revTPSS run on NaCu₂LaP₂ (space group P-3m1, #164) finished: density of states within about 0.2 eV of the Fermi energy = 0.142 states/eV per atom
HSE06 run on Cr4Al (space group I4/m) finished: density of states within about 0.2 eV of the Fermi energy = 0.436 states/eV per atom, VRH shear modulus G = 144.4 GPa, Hill Young's modulus EH = 361.3 GPa, elastic stiffness constant C11 = 421.4 GPa, elastic stiffness constant C12 = 157.6 GPa, elastic stiffness constant C13 = 141.2 GPa